DFT results

Formula  Symmetry  Case  Theory  ²⁷Al quadrupolar coupling constant [MHz]  Site spin magnetisation (Voronoi-cell integration) [electrons]
θ-Al2O3  C2/m  Hf on Al's site, charge 0, spin 1/2, on the Al site with 6 O at a mean 1.93 Å, about Cs symmetry, nucleus: Al with 6 O at 1.81 to 1.99 Å, 3.05 Å from the atom with the most spin, mean of 2 alike  PBEsol on HSE06 geometries  -4.57  0.012